DFT results

bare θ-TaN(0001), ending in Ta, ordered monolayer of the phosphonic acid C8H19O3P (R-PO(OH)2 → RPO3H* + ½ H2, R = octyl), 3.84 molecules per nm², 2 per cell | BEEF-vdW on rev-vdW-DF2 geometries (remark: not checked against measurements; the uncoated surface has a lower, rebuilt form; a head's P has sunk onto the metal, so it's no plain phosphonate; a packing that reacted further is lower, so the layer may not last; a proton has passed between the heads, so the equation gives their average form) | grafting energy per molecule from the vapour onto the ungrafted surface (favourable when negative) -3.22 eV
breaking of the silicon-silicon bond in Si(OH)3-SiF3 (a molecular model of silicon) by HF under aqueous conditions, 3 additional explicit H₂O, etchant at 1 mol L⁻¹, associative reaction path | LC-ωPBE-D3(BJ)/SMD//B3LYP-D4 (remark: this method missed its lab check; the change with temperature is unreliable) | decadic logarithm of the Eyring–Polanyi rate per bond in s⁻¹ at 80 °C with etchant at 1 mol dm⁻³ 3.3